Simulation summary

clean Co(0001), surface Co atom (bonded to 9 Co, and to Al of the adsorbate; level with the adsorbate-free surface's top heavy atom; one of 3 alike) beside the adsorbed product of the step AlMe* → Al* + Me* (earlier: AlMe3 monomer dissociates at its bond to Me, then the fragment gives Me to the face), adsorption density 1.19 nm⁻² by PBEsol ΔSCF on r²SCAN+rVV10 geometries (remark: its lab check passed, but had no case like this; its calibration, in a metal, may not carry over; the product may have lower forms; about the mean of a spin-split line) => BE(Co 2p3/2) relative to the Fermi edge with single-line experimental calibration 778.25 eV